Calculated properties

With r²SCAN on HSE06 geometries, we obtain for a Cd–Si defect pair (CdGa–SiGa) in α-gallium nitride (charge +1, spin 1/2, about C1 symmetry, nucleus: Ga with 4 N at 1.92 to 1.99 Å, 1.95 Å from the atom with the most spin) a nuclear quadrupole coupling constant (NQCC) of gallium-69 of -14.4 MHz and an atomic spin population (Voronoi partitioning) of -0.004 electrons.

With PBEsol on HSE06 geometries, we obtain for a Hf–Mg defect pair (HfGa–MgGa) in beta-gallium oxide (charge +1, spin 1/2, on the Ga site with 6 O at a mean 2.00 Å and the Ga site with 6 O at a mean 2.00 Å, about C1 symmetry, nucleus: Ga with 6 O at 1.93 to 2.09 Å, 2.09 Å from the atom with the most spin) a nuclear quadrupole coupling constant (NQCC) of gallium-69 of 12.9 MHz and an atomic spin population (Voronoi partitioning) of -0.005 electrons.